Computed values

rubidium sodium phosphide Rb₂NaP (P6₃/mmc)
functional: PBEsol
c33: 19.09 GPa
c44: 10.31 GPa
polycrystalline Poisson's ratio ν (Hill average): 0.251
polycrystalline longitudinal elastic wave velocity vl: 3.159 km/s
polycrystalline transverse sound velocity: 1.820 km/s
Debye temperature (elastic): 187.7 K

Sc₂Pd₈Zn₂InGa₃ (Immm)
functional: MACE-MPA-0 (machine-learned potential)
remark: doubtful: it relaxed to a cell whose proportions differ from the given one's by over 8%
K0: 117 GPa